Calculated properties

| formula | symmetry | theory | cell volume per atom [Å³/atom] |
|---|---|---|---|
| WAl2Cu | P4/mmm | GGA-PBEsol | 14 |
| Li2Sr2PAs | P-6m2 | MACE-MPA-0 (machine-learned potential) | 23 |